Simulation summary

| Crystal | Symmetry | Case | Functional | Elastic strain energy [meV per atom] | Uniaxial stress (+ tensile, − compressive) [GPa] |
|---|---|---|---|---|---|
| TiCrN2 | P3m1 | +0.75% uniaxial strain along [0001] | PET-OMat-S (machine-learned potential) | 0.579 | 1.372 |